Relaxed structures from a DFT study of an extra Cl atom in amorphous Ru80P20

They can include metastable forms, forms that only their symmetry keeps from distorting, and reference structures, such as a clean host or a free molecule. Many lattices were held, and may come from another functional. Learned potentials proposed many of the starting structures, and made any amorphous part.

A cell of the glass with one added Cl atom (1 Cl, 20 P and 80 Ru atoms), relaxed in r2SCAN:
101
Lattice="11.131 -0.2827 -0.0739 -0.2838 11.0892 -0.14 -0.073 -0.1386 11.0361" pbc="T T T"
Ru 9.936 0.361 0.082
Ru 1.491 0.511 0.202
P 7.253 3.668 0.165
Ru 2.231 7.859 0.214
P 2.991 10.132 0.186
Ru 5.237 10.392 0.239
Ru 2.374 5.006 0.264
Ru -0.108 6.414 0.263
Ru 7.118 6.526 0.354
Ru -0.197 9.212 0.351
Ru 4.971 7.843 0.779
Ru 7.569 0.636 1.133
Ru 9.465 2.723 1.08
Ru 5.122 5.024 1.187
Ru 7.193 8.991 1.327
Ru 1.11 2.935 1.582
P 3.396 6.471 1.738
Ru 3.842 1.051 1.768
Ru 9.092 6.871 1.929
Ru 7.654 4.692 2.107
P 0.975 5.251 2.1
Ru 1.829 9.794 2.099
P 0.572 0.523 2.248
Ru 9.319 10.502 2.321
Ru 6.058 2.473 2.353
Ru 0.546 7.643 2.442
Ru 3.461 3.611 2.634
Ru 6.484 6.927 2.854
Ru 5.381 10.741 2.9
Ru 10.083 4.46 2.996
Ru 3.986 8.42 3.202
P 8.152 1.031 3.282
P 9.891 8.508 3.299
Ru 10.443 1.868 3.412
Ru 2.049 1.631 3.665
Ru 2.363 6.185 3.754
Ru 5.857 4.569 3.884
Ru 7.481 9.331 3.853
Ru 4.572 1.797 4.162
Ru 7.997 3.11 4.186
Ru 1.18 3.876 4.191
Ru 0.267 10.451 4.217
Ru 3.153 10.594 4.186
Ru 8.467 5.818 4.4
Ru 1.742 8.466 4.718
P 3.694 4.464 4.781
Ru -0.134 6.605 4.798
Ru 4.737 6.642 4.995
Ru 6.913 0.52 5.135
P 7.031 7.586 5.19
Ru 5.22 9.396 5.185
Ru 9.504 -0.043 5.299
Ru 9.655 8.46 5.528
Ru 10.168 4.042 5.611
Ru 0.385 1.86 5.859
P 2.25 0.462 6.083
Ru 2.948 2.791 6.115
Ru 5.68 3.104 6.085
P 2.875 7.3 6.303
P 7.894 3.665 6.407
Ru 1.628 5.342 6.379
Ru 4.636 0.692 6.477
Ru 6.711 5.666 6.485
Ru 9.409 6.261 6.808
Ru 0.125 10.458 6.802
P 7.778 10.531 6.808
Ru 0.584 7.813 7.021
Ru 3.004 9.6 7.036
Ru 4.155 4.945 7.235
Ru 4.926 7.525 7.412
Ru 7.654 8.215 7.364
Ru 6.938 1.53 7.63
P 0.172 3.308 7.607
Ru 9.729 1.05 7.751
Ru 5.58 10.021 7.757
Ru 9.176 3.625 8.22
Ru 1.785 1.338 8.327
Ru 4.365 2.503 8.299
Ru 0.035 5.735 8.481
Ru 2.051 4 8.643
Ru 2.518 6.647 8.562
Ru 10.047 8.741 8.584
P 6.765 6.214 8.689
Ru 6.45 3.967 8.999
Ru 1.44 9.632 9.141
P 11.055 -0.165 9.196
Ru 7.942 10.33 9.174
Ru 3.887 0.153 9.367
Ru 3.935 8.686 9.44
Ru 8.836 6.632 9.456
P 6.2 0.452 9.605
P 0.495 7.608 9.588
Ru 4.744 6.118 9.778
Ru 6.437 8.287 9.754
Ru 8.094 1.795 9.953
Ru 0.085 2.451 10.1
P 4.283 3.978 10.149
Cl 9.941 4.118 10.478
Ru 2.717 2.398 10.587
P 8.674 8.665 10.687
Ru 5.409 2.079 10.937

A cell of the glass with one added Cl atom (1 Cl, 20 P and 80 Ru atoms), relaxed in r2SCAN:
101
Lattice="11.131 -0.2827 -0.0739 -0.2838 11.0892 -0.14 -0.073 -0.1386 11.0361" pbc="T T T"
P 8.727 9.397 -0.104
Ru 1.629 0.533 -0.016
P 3.052 10.115 0.112
Ru 5.252 10.497 0.133
P 7.249 3.264 0.202
Ru 10.892 5.559 0.34
Ru 2.397 5.072 0.392
Ru 7.181 6.683 0.425
Ru 2.293 7.984 0.442
Ru -0.122 9.348 0.411
Ru 5.006 7.939 0.697
Ru 7.659 0.748 0.88
Ru 9.466 2.746 1.083
Ru 5.168 5.08 1.07
Ru 7.074 9.157 1.436
Ru 1.012 3.079 1.583
Ru 3.873 1.111 1.748
P 3.545 6.474 1.848
P 0.53 0.707 1.987
Ru 7.681 4.651 1.96
Ru 9.172 6.793 1.961
Ru 1.882 10.141 2.062
Ru 9.324 10.579 2.222
Ru 6.051 2.419 2.261
P 1.063 5.439 2.285
Ru 3.483 3.606 2.503
Ru 0.626 7.779 2.461
Ru 6.449 6.836 2.829
Ru 10.114 4.428 2.858
Ru 5.305 10.752 2.854
P 7.788 0.628 3.18
Ru 3.879 8.408 3.201
P 9.878 8.591 3.197
Ru 10.547 1.856 3.414
Ru 2.118 1.63 3.585
Ru 8.147 2.76 3.844
Ru 5.925 4.377 3.849
Ru 2.383 6.28 3.945
Ru 7.523 9.345 4.013
Ru 0.275 10.625 4.14
Ru 4.576 1.856 4.183
Ru 1.266 3.886 4.164
Ru 3.111 10.57 4.322
Ru 8.351 5.547 4.401
P 3.753 4.46 4.658
Ru -0.193 6.597 4.711
Ru 1.544 8.528 4.843
Ru 4.814 6.564 5.042
P 7.039 7.347 5.021
Ru 9.462 0.146 5.155
Ru 6.746 0.575 5.227
Ru 5.186 9.331 5.162
Ru 10.241 3.982 5.426
Ru 9.845 8.606 5.428
Ru 0.412 1.864 5.821
P 7.881 3.688 5.906
Ru 2.943 2.916 6.061
P 2.282 0.578 6.155
Ru 5.687 3.154 6.226
P 2.885 7.263 6.286
Ru 1.499 5.352 6.483
Ru 4.524 0.747 6.569
Ru 6.817 5.671 6.699
Ru 9.463 6.081 6.708
P 7.811 10.714 6.724
Ru 0.39 10.396 6.844
Ru 7.442 8.487 6.968
Ru 2.989 9.515 7.017
Ru 0.441 7.751 7.101
Ru 4.167 5.055 7.24
Ru 5.044 7.598 7.351
P 0.225 3.49 7.534
Ru 9.854 0.991 7.67
Ru 7.08 1.603 7.689
Ru 5.52 10.076 7.697
Ru 9.061 3.572 7.831
Cl 9.526 8.267 8.002
Ru 4.165 2.571 8.327
Ru 1.508 1.652 8.366
Ru 2.478 6.796 8.589
Ru -0.081 5.652 8.725
Ru 6.339 3.957 8.792
Ru 2.165 4.222 8.779
P 7.267 6.108 8.952
Ru 7.769 10.629 9.133
P 0.149 -0.005 9.161
Ru 1.423 9.318 9.211
Ru 3.759 0.223 9.266
Ru 4.044 8.679 9.397
P 6.048 0.64 9.471
Ru 5.018 6.269 9.664
Ru 6.659 8.391 9.722
Ru 8.609 2.02 9.766
P 4.238 4.203 10.021
Ru 9.205 7.091 10.03
P 0.49 7.402 10.07
Ru -0.145 3.25 10.181
Ru 8.695 4.557 10.296
Ru 2.656 2.511 10.624
Ru 10.039 0.318 10.927
Ru 5.174 2.149 10.882

A cell of the glass after its guest was taken out (20 P and 80 Ru atoms), relaxed in r2SCAN:
100
Lattice="11.131 -0.2827 -0.0739 -0.2838 11.0892 -0.14 -0.073 -0.1386 11.0361" pbc="T T T"
Ru 10.059 0.355 -0.032
P 2.998 10.147 0.103
Ru 5.221 10.458 0.145
P 7.282 3.327 0.156
Ru 10.891 5.915 0.343
Ru 7.321 6.726 0.323
Ru 10.838 8.759 0.345
Ru 2.363 5.054 0.356
Ru 2.258 7.959 0.437
Ru 5.043 7.859 0.676
Ru 7.592 0.767 0.937
Ru 9.465 2.759 1.118
Ru 5.201 5.086 1.069
Ru 7.086 9.161 1.398
Ru 0.996 3.139 1.599
Ru 3.81 1.081 1.773
P 3.522 6.429 1.807
Ru 7.722 4.688 1.938
P 0.452 0.739 1.992
Ru 1.714 10.087 1.956
Ru 9.142 6.912 2.088
P 1.049 5.499 2.227
Ru 5.996 2.462 2.258
Ru 9.298 10.548 2.293
Ru 3.502 3.631 2.53
Ru 0.593 7.868 2.59
Ru 10.157 4.516 2.846
Ru 6.489 6.888 2.801
Ru 5.452 10.808 2.773
Ru 3.908 8.368 3.079
P 7.828 0.662 3.289
Ru 10.506 1.973 3.425
Ru 2.005 1.652 3.546
P 9.756 8.613 3.484
Ru 5.924 4.458 3.8
Ru 8.053 2.801 3.9
Ru 2.376 6.275 3.919
Ru 7.446 9.321 4.017
Ru 3.131 10.629 3.955
Ru 4.551 1.856 4.186
Ru 1.248 3.915 4.197
Ru 0.264 10.484 4.167
Ru 8.36 5.644 4.393
P 3.758 4.439 4.71
Ru -0.181 6.766 4.881
Ru 1.791 8.539 4.938
Ru 4.806 6.591 4.998
Ru 9.393 0.178 5.084
P 7.03 7.404 5.15
Ru 4.996 9.346 5.09
Ru 6.656 0.418 5.387
Ru 10.242 4.078 5.427
Ru 9.745 8.673 5.74
P 2.21 0.452 5.85
Ru 0.414 1.852 5.813
P 7.914 3.713 5.967
Ru 2.916 2.868 6.082
Ru 5.721 3.05 6.168
P 2.943 7.187 6.36
Ru 4.348 0.649 6.528
Ru 1.492 5.359 6.493
Ru 6.734 5.591 6.615
P 7.933 10.479 6.706
Ru 9.39 6.22 6.807
Ru 0.449 10.381 6.916
Ru 4.168 5.012 7.184
Ru 0.39 7.787 7.234
Ru 3.022 9.452 7.162
Ru 5.068 7.62 7.343
Ru 7.615 8.246 7.294
P 0.26 3.471 7.496
Ru 9.856 1.012 7.617
Ru 5.574 10.093 7.64
Ru 7.18 1.575 7.695
Ru 9.119 3.54 7.855
Ru 4.22 2.533 8.296
Ru 1.441 1.695 8.442
Ru 2.527 6.792 8.636
Ru -0.093 5.576 8.703
Ru 2.247 4.199 8.769
P 7.296 6.001 8.843
Ru 6.419 3.842 8.896
Ru 7.906 10.558 9.036
P 0.043 0.023 9.171
Ru 1.404 9.406 9.228
Ru 3.82 0.205 9.263
Ru 9.134 7.217 9.384
Ru 4.048 8.68 9.42
P 6.178 0.558 9.506
Ru 5.124 6.233 9.601
Ru 8.67 2.004 9.796
P 0.508 7.455 9.831
Ru 6.559 8.486 9.777
P 4.278 4.187 10.015
Ru -0.048 3.359 10.232
Ru 8.838 4.611 10.298
Ru 2.675 2.5 10.651
P 8.64 9.165 10.837
Ru 5.229 2.107 10.862
Ru 1.5 0.449 11.002

A cell of the glass after its guest was taken out (20 P and 80 Ru atoms), relaxed in r2SCAN:
100
Lattice="11.131 -0.2827 -0.0739 -0.2838 11.0892 -0.14 -0.073 -0.1386 11.0361" pbc="T T T"
P 8.672 9.447 -0.09
Ru 1.644 0.331 0.012
P 7.474 4.047 0.002
Ru 10.15 0.732 0.122
Ru 2.297 4.889 0.2
Ru 2.176 7.783 0.24
Ru 5.257 10.446 0.186
Ru 10.765 5.543 0.295
Ru 7.143 6.409 0.307
P 3.062 9.964 0.315
Ru 10.688 8.558 0.382
Ru 4.971 7.84 0.723
Ru 9.648 3.13 0.934
Ru 7.647 0.714 1.023
Ru 5.083 5.089 1.175
Ru 1.085 2.731 1.477
Ru 7.059 9.114 1.467
Ru 3.819 1.043 1.705
P 3.366 6.46 1.711
Ru 9.018 6.907 1.977
P 0.624 0.471 2.139
P 1.039 5.013 2.134
Ru 1.729 9.667 2.126
Ru 7.654 4.659 2.171
Ru 9.345 10.511 2.29
Ru 6.156 2.372 2.371
Ru 0.481 7.401 2.424
Ru 3.436 3.561 2.568
Ru 6.43 6.887 2.804
Ru 5.349 10.68 2.861
Ru 10.057 4.536 3.019
P 8.157 1.043 3.241
Ru 3.973 8.389 3.224
P 10.029 8.527 3.278
Ru 10.375 1.899 3.428
Ru 2.035 1.571 3.645
Ru 2.358 6.103 3.744
Ru 5.829 4.497 3.862
Ru 7.505 9.32 3.935
Ru 4.544 1.779 4.131
Ru 8.011 3.114 4.248
Ru 1.162 3.836 4.189
Ru 0.31 10.516 4.246
Ru 3.155 10.544 4.27
Ru 8.476 5.824 4.461
Ru 1.654 8.417 4.617
P 3.651 4.359 4.73
Ru -0.132 6.544 4.863
Ru 4.699 6.554 4.963
Ru 6.902 0.544 5.087
P 6.91 7.487 5.067
Ru 9.515 -0.033 5.297
Ru 5.252 9.393 5.263
Ru 9.7 8.429 5.508
Ru 10.167 3.996 5.637
Ru 0.398 1.81 5.824
Ru 5.672 3.078 6.069
P 2.255 0.474 6.182
Ru 2.971 2.787 6.195
P 2.817 7.264 6.226
Ru 1.638 5.29 6.393
Ru 4.633 0.677 6.514
P 7.881 3.625 6.482
Ru 6.699 5.647 6.473
P 7.741 10.61 6.769
Ru 9.411 6.245 6.915
Ru 0.136 10.36 6.863
Ru 2.918 9.57 6.976
Ru 0.553 7.769 7.069
Ru 7.521 8.331 7.142
Ru 4.197 4.95 7.252
Ru 4.846 7.545 7.343
Ru 6.999 1.534 7.619
P 0.178 3.3 7.592
Ru 9.794 1.141 7.754
Ru 5.539 10.022 7.842
Ru 9.184 3.832 8.282
Ru 4.468 2.512 8.351
Ru 1.525 1.338 8.504
Ru 2.161 3.957 8.576
Ru 0.08 5.626 8.607
P 6.93 6.386 8.601
Ru 2.545 6.639 8.616
Ru 9.936 8.615 8.648
Ru 6.507 4.061 8.841
Ru 1.437 9.397 9.067
P 10.912 -0.282 9.182
Ru 7.94 10.625 9.171
Ru 3.734 0.129 9.297
Ru 3.968 8.655 9.454
P 6.097 0.637 9.574
Ru 8.961 6.418 9.6
Ru 4.912 6.193 9.663
P 0.376 7.468 9.761
Ru 6.692 8.359 9.82
Ru 8.235 2.083 9.963
Ru 0.092 3.14 10.095
P 4.261 4.08 10.105
Ru 2.734 2.318 10.563
Ru 5.619 2.344 10.944
